Calculated properties

RbMgRhCl$_6$ [P312, trigonal] was studied in DFT-PBEsol, where its formation energy equals -1.4 eV atom⁻¹.
Within BEEF-vdW, AgCu$_3$Ni$_2$Sn$_2$ [R$\bar{3}$m, rhombohedral] (remark: doubtful: it includes the strain energy of another functional's geometry) is found to have a formation energy of 0.0 eV atom⁻¹.
Within PET-OMat-S (machine-learned potential), Co$_5$Ag$_3$ [Cmmm, orthorhombic] is found to have a formation energy of 0.4 eV atom⁻¹.
Within optPBE-vdW, Ni$_9$Ag$_2$AuC$_3$ [P$\bar{3}$m1, trigonal] is found to have a formation energy of 0.1 eV atom⁻¹.
TaSn$_2$PtSe$_8$ [P3m1, trigonal] was studied in DFT-HSE06 (remark: doubtful: it includes the strain energy of another functional's geometry), where its formation energy equals -0.5 eV atom⁻¹.
Within DFT-r2SCAN, MgScTiS$_4$ [Imma, orthorhombic] is found to have a formation energy of -1.8 eV atom⁻¹.
Within PET-OMat-S (machine-learned potential), KLiS [P6$_3$/mmc, hexagonal] is found to have a formation energy of -1.2 eV atom⁻¹.
Within DFT-HSE06, In4Ga4As5Sb3 [Amm2] is found to have a formation energy of -0.3 eV atom⁻¹.
Ti$_2$Co$_2$Cu [P4/mbm, tetragonal] was studied in DFT-r2SCAN, where its formation energy equals -0.2 eV atom⁻¹.
CsF$_2$ [I4/mmm, tetragonal] was studied in DFT-r2SCAN, where its formation energy equals -1.9 eV atom⁻¹.
Within DFT-PBEsol, Ta$_5$Si [Cmmm, orthorhombic] is found to have a formation energy of -0.2 eV atom⁻¹. Measurements on Ta5Si (phase not stated) find a formation enthalpy of -135 kJ/mol (298 K).
Within MACE-MPA-0 (machine-learned potential), Co2Ge [Pnma] is found to have a formation energy of -0.2 eV atom⁻¹.
Ca$_2$Au$_4$AgGa$_3$ [P$\bar{4}$m2, tetragonal] was studied in DFT-PBEsol, where its formation energy equals -0.5 eV atom⁻¹.
Within vdW-DF2, ZrSnSe$_4$ [P2/c, monoclinic] is found to have a formation energy of -0.8 eV atom⁻¹.
Within rev-vdW-DF2, As$_4$O$_2$Se$_3$S [Cm, monoclinic] is found to have a formation energy of -0.5 eV atom⁻¹.
Within vdW-DF2, Ir2As2TeSe [P21] is found to have a formation energy of -0.2 eV atom⁻¹.
Within DFT-r2SCAN, K$_4$In$_4$As$_3$P [P1, triclinic] is found to have a formation energy of -0.6 eV atom⁻¹.
Within DFT-PBEsol, CoPd$_2$Ge$_5$Sb$_3$ [P1, triclinic] is found to have a formation energy of -0.1 eV atom⁻¹.
Within N12, MnFeCu$_2$Te$_4$ [P$\bar{4}$2m, tetragonal] (remark: not the ground state; doubtful: it includes the strain energy of another functional's geometry) is found to have a formation energy of 0.0 eV atom⁻¹.
Within MACE-MPA-0 (machine-learned potential), CoIn$_2$ [I4/mcm, tetragonal] is found to have a formation energy of 0.0 eV atom⁻¹.
Within DFT-r2SCAN, Ta3Nb2V2N7 [P3m1] is found to have a formation energy of -1.3 eV atom⁻¹.
Within r2SCAN+D3(BJ), Bi4As4Se8TeS3 [Pm] (remark: doubtful: it includes the strain energy of another functional's geometry) is found to have a formation energy of -0.2 eV atom⁻¹.
Au$_5$In [P2/m, monoclinic] was studied in vdW-DF3-opt1 (remark: doubtful: it includes the strain energy of another functional's geometry), where its formation energy equals -0.1 eV atom⁻¹.
Within r2SCAN+rVV10, Hf$_2$VSnSe$_8$ [P2/m, monoclinic] (remark: not the ground state; doubtful: it includes the strain energy of another functional's geometry) is found to have a formation energy of -1.0 eV atom⁻¹.